First-principles data

Q: What does r2SCAN+rVV10 give for bis(ethylcyclopentadienyl)ruthenium adsorbed on a full inhibitor layer of (dimethylamino)trimethylsilane (bound by SiMe3(NMe2) → SiC5H14N* + ½ H2; 0.9 per nm²) on bare NiSi(010) slab cut from the Pnma cell with b as its shortest edge (surface cell area 1.13 nm²) (remark: not checked against measurements; the slab has a lower form)?
A: The molecular adsorption energy (negative if bound) is -1.16 eV.

Task: estimate the optB88-vdW//r2SCAN+rVV10 result for bis(cyclopentadienyl)nickel adsorbed on clean (100) surface of TiN (surface cell area 1.16 nm²) (remark: not checked against measurements; the adsorbed molecule has a nearly broken bond).
Answer: molecular adsorption energy (negative if bound) -2.13 eV